Computed values

r2SCAN gives monoclinic Pt2 Si4 Sr3 [C2/m] a mean Bader effective charge Q_B of Sr of 1.42 e, a mean Bader effective charge Q_B of Pt of -1.95 e and a mean Bader effective charge Q_B of Si of -0.09 e.

r2SCAN gives rhombohedral Ag2 Cd1 O6 Pu1 [R-3] a heat of formation of -1.30 eV atom⁻¹.

r2SCAN predicts that triclinic Mn3 S12 Sb4 Sm2 [P-1] has a m_e* (7° from [100]) of 0.46 mₑ, an electron effective mass along a direction 6° from [01−1] of 0.59 mₑ and an electron effective mass along a direction 17° from [111] of 1.1 mₑ.

r2SCAN+rVV10 gives triclinic Br8 Cs1 Os1 Rb2 [P-1] a density of states at the Fermi level with spin-orbit coupling of 0.50 per eV per atom.

r2SCAN+U gives monoclinic Ni2 O7 P1 V1 [Cm] a C11 of 232 GPa, a C12 of 81.9 GPa, a C13 of 103 GPa, a C22 of 190 GPa, a C23 of 117 GPa and a C33 of 214 GPa.

r2SCAN+rVV10 predicts that monoclinic Bi2 In2 Mg1 [Cm] has a hyperbolic bandwidth of 0.00 eV and a mean ε2 over 800–2500 nm (interband only, no Drude term) of 41.

r2SCAN gives tetragonal Mg1 Pt5 Sc4 [P4/mmm] a 3d orbital population per Sc atom (occupied states) of 1.8, a barycentre of the filled part of the Sc 3d band referenced to the Fermi energy of -3.11 eV, a 5d orbital population per Pt atom (occupied states) of 9.1 and a barycentre of the filled part of the Pt 5d band referenced to the Fermi energy of -3.73 eV.

r2SCAN predicts that orthorhombic Ag4 Au4 Ca3 [Immm] has a worst-axis resistivity scaling figure of merit ρ_0 × λ of 24.4 ×10⁻¹⁶ Ω m².

r2SCAN predicts that tetragonal Al4 Ba2 Pd1 Pt3 [P-4m2] has a 5p orbital population per Ba atom (occupied states) of 5.9, a barycentre of the filled part of the Ba 5p band referenced to the Fermi energy of -13.29 eV, a 4d orbital population per Pd atom (occupied states) of 9.4, a barycentre of the filled part of the Pd 4d band referenced to the Fermi energy of -3.56 eV, a 5d orbital population per Pt atom (occupied states) of 9.2 and a barycentre of the filled part of the Pt 5d band referenced to the Fermi energy of -3.59 eV.

r2SCAN+rVV10 predicts that rhombohedral Cr1 Mn3 Te8 [R-3m] has a Mn local moment of 3.56 μB and a Cr local moment of 2.99 μB.

r2SCAN gives LaPtO3 [C2/m] a SOC-corrected cohesive energy of 5.70 eV atom⁻¹.

r2SCAN predicts that tetragonal Mn1 Pt1 Ti2 [P4/mmm] has a worst-axis resistivity scaling figure of merit ρ_0 × λ of 9.79 ×10⁻¹⁶ Ω m² and a spin polarisation of the current of 35 %.

r2SCAN gives hexagonal Al3 Cu2 Ir1 Y3 [P-62m] a reflectivity (450 nm) of 42 %, a reflectivity (550 nm) of 50 %, a reflectivity (633 nm) of 44 % and a reflectivity (650 nm) of 43 %.

r2SCAN+rVV10 predicts that monoclinic Cl2 F2 Rb1 Sb1 [P2/c] has an electron effective mass m_e* along the c direction of 0.66 mₑ, an electron effective mass along the b axis of 1.5 mₑ and an electron effective mass perpendicular to the bc plane of 3.0 mₑ.

r2SCAN gives ScMg3Au12 [P4/mmm] a distance between the nearest magnesium and gold atoms of 2.89 Å, a smallest gold–gold separation d_min of 2.90 Å and a distance between the nearest scandium and gold atoms of 2.92 Å.

r2SCAN+rVV10 gives LiTlHgS2 [C2/m] a m_h* along b of 0.58 mₑ, a hole effective mass at 9 degrees from the direction perpendicular to the ab plane of 1.1 mₑ and a hole effective mass at 9° from the a axis of 1.2 mₑ.

r2SCAN+rVV10 predicts that monoclinic I6 Pu1 Y1 [C2] has an electron effective mass along the b axis of 15 mₑ and an electron effective mass perpendicular to the bc plane of 31 mₑ.

r2SCAN predicts that Hf4CrZn3 [P4/mmm] has a rigidity modulus of 58.2 GPa, a modulus of elasticity in tension of 151 GPa, a transverse contraction ratio of 0.30, a density of 11.4 g/cc, a bulk modulus of 125 GPa and a universal anisotropy index A^U of 1.6.

r2SCAN+U gives monoclinic Ba12 O19 V4 [C2/m] a density of 5.70 g/cc.

r2SCAN+rVV10 predicts that orthorhombic Ba3 Se2 Te1 [Immm] has a bulk modulus B_0 of 37 GPa.

r2SCAN predicts that trigonal As2 La1 Zn2 [P-3m1] has a real dielectric function ε_1(633 nm) of 13 and an optical dielectric constant (imaginary part, 633 nm) of 9.7.

r2SCAN gives BaPdPtSn [R3m] a 5s orbital population per Sn atom (occupied states) of 1.5, a barycentre of the filled part of the Sn 5s band referenced to the Fermi energy of -7.95 eV, a 5p orbital population per Sn atom (occupied states) of 3.1 and a barycentre of the filled part of the Sn 5p band referenced to the Fermi energy of -3.11 eV.

r2SCAN predicts that SrCaZn2 [Fm-3m] has an unscreened plasma frequency of 5.19 eV, an RMS Fermi velocity of 6.38 ×10⁵ m/s and a ρλ of 12.6 ×10⁻¹⁶ Ω m².

r2SCAN predicts that tetragonal Al2 Ca1 Ni2 [P4/nmm] (remark: metallic, and in good metals electrons carry most of the heat) has a bulk-to-shear modulus ratio of 3.58, a longitudinal speed of sound of 5.49 km s⁻¹, a transverse sound velocity of 2.47 km s⁻¹, a Debye sound velocity v_D of 2.79 km s⁻¹, a T_Debye of 325 K and a minimum lattice contribution to the thermal conductivity of 0.89 W m⁻¹ K⁻¹.

r2SCAN+rVV10 gives orthorhombic Cd1 H1 I1 S1 [Pmn21] a principal EFG component V_zz at the Cd site of 4.29 ×10²¹ V/m², an EFG asymmetry parameter η at the Cd site of 0.57, a principal EFG component V_zz at the H site of 2.00 ×10²¹ V/m², an EFG asymmetry parameter η at the H site of 0.01, a magnitude of e²qQ/h at the H site of 0.138 MHz and a highest nuclear quadrupole resonance frequency of hydrogen of 0.104 MHz.

r2SCAN gives orthorhombic Cu2 Se3 [Fdd2] an imaginary part of the interband dielectric function at 3 eV of 11 and an imaginary part of the interband dielectric function at 5 eV of 5.7.

r2SCAN predicts that NaBaIrH6 [F-43m] has a theoretical lowest direct bandgap including spin-orbit interaction of 3.32 eV.

r2SCAN predicts that Dy2TmN3 [P-3m1] (remark: 4f levels left out) has an E_above_hull of 5 meV/atom and a density of 10.38 g/cc.

r2SCAN predicts that trigonal Al2 Co3 Cu1 Hf2 [P3m1] has a worst-axis resistivity scaling figure of merit ρ_0 × λ of 45.5 ×10⁻¹⁶ Ω m².

r2SCAN predicts that orthorhombic Au5 Ba1 Si2 [Pnma] has a Ba 5d PDOS at E_F (states/eV/Ba atom) of 0.39, an Au 5d PDOS at E_F (states/eV/Au atom) of 0.059 and a Si 3p PDOS at E_F (states/eV/Si atom) of 0.31.

r2SCAN+rVV10 gives triclinic Se6 Sn4 Sr1 [P1] a hole mass along an axis tilted 17° from [110] of 0.30 mₑ, a hole mass along an axis tilted 6° from [1−10] of 0.43 mₑ and a hole effective mass at 16 degrees from the direction perpendicular to the ab plane of 1.6 mₑ.

r2SCAN gives tetragonal Ir4 Ni1 Rh4 [I4/mmm] a logarithmic volume derivative of the magnetic moment of 16.7 and a bulk modulus of 309 GPa.